DFT results

When trigonal ordered W0.5Mo0.5S1.5Se0.5 in P3m1 is calculated with HSEsol, the theoretical largest eigenvalue gap in the neighborhood of the Fermi level is 1.314 eV and the theoretical ε(lowest unoccupied) − ε(highest occupied) is 1.314 eV.